DFT results

zinc-blende ZnS, vacancy on the sulfur sublattice complexed with a hydrogen interstitial, charge +1, C2v symmetry, atom: the defect's H, with 2 Zn as neighbours by r2SCAN => bond angle Zn-H-Zn 135 degrees